Computed values

cassiterite (stannic oxide), pair made of Zn incorporated on the Sn sublattice and Ga incorporated on the Sn sublattice, charge -2, spin 1/2, about Cs symmetry, nucleus: Sn with 6 O at 1.99 to 2.11 Å, 3.71 Å from the atom with the most spin / HSE06 hybrid DFT (remark: the isotropic part lacks core polarization) / principal ¹¹⁹Sn hyperfine value (smallest in size) 7.78 MHz / principal ¹¹⁹Sn hyperfine value (middle in size) 9.01 MHz / principal ¹¹⁹Sn hyperfine value (largest in size) 9.38 MHz